| Crystal | Symmetry | Case | Functional | Result |
|---|---|---|---|---|
| VPt3S4Se4 | Pm, #6 | atomically thin sheet, 1-layer slab | r²SCAN | calculated band gap 0.40 eV |
| BaScSi | P4/nmm, #129 | - | r²SCAN | density of states within about 0.2 eV of the Fermi level 0.952 states/eV per atom |
| ZnCd7SeTe7 | Pmm2 | - | M08-SO | median energy of the optical transitions 6.369 eV |
| HgP2 | P43212 | (001) surface, 14.7 Å film | HISS | electron affinity 3.12 eV |
| TlMnVCl6 | P312 | (11-20) surface, 12.6 Å film | HSE06 | calculated band gap 2.56 eV |
| ScRh6As4 | P-6m2, #187 | - | OFR2 | density of states within about 0.4 eV of the Fermi level 0.539 states/eV per atom |
| Ca2LaInSe3S | Pm | - | MS1 | energy of formation -1.73 eV per atom |
| La6Te3SeS2 | C2/m, #12 | (010) facet, 6.4 Å thick film | PBEsol | density of states within about 0.2 eV of the Fermi level 0.634 states/eV per atom |
| Ag6InSb | P4/mmm, #123 | Au at the Ag position (next to 8 Ag, 2 In and 2 Sb), 1-in-24 replacement | HSE06 | substitution energy -0.12 eV |
| RbGeSbBr6 | P312, #149 | (11-20) facet, 10.8 Å thick film | SevenNet-0 (machine-learned potential) | surface energy 0.06 J/m² |
| Na4SnSe4 | P-42_1c, #114 | - | PET-MAD-S 1.6 (machine-learned potential) | volume 27.0 Å³ per atom |
| MgNi3F8 | R-3m | sheet, 2 layers | r2SCAN+rVV10 | net moment 0.50 μB per atom |